{"compound": "amorphous form of InGaZnO₄", "system": "In atom (bonded to 5 O; 3.82 Å from the defect) at interstitial H (charge -1; as H on metal; nearest metals Zn at 1.6 Å, Ga at 1.9 Å, Zn at 2.7 Å, Zn at 3.0 Å and Zn at 3.6 Å)", "method": "DFT (r2SCAN)", "remark": "such values missed their lab check, which had only other elements; a learned potential made the glass; usually not the lowest form at this charge", "nuclear quadrupole interaction constant C_Q(¹¹⁵In) [MHz]": 194, "quadrupole asymmetry parameter η": 0.24}